Simulation summary

r²SCAN+rVV10 gives C₁₃H₁₀AgF₃N₄O₃S (P-1) an electron density of states mass of 4.1 m_e, an effective density of conduction states at 300 K of 2.1e+20 per cm³, a distance to the next conduction band of 0.10 eV, a hole density of states mass of 16 m_e, an effective density of valence states at 300 K of 1.6e+21 per cm³ and a distance to the next valence band of 0.35 eV.
r2SCAN gives RuSc₂GeSi (C2/m) a volume of 17.5 Å³ per atom.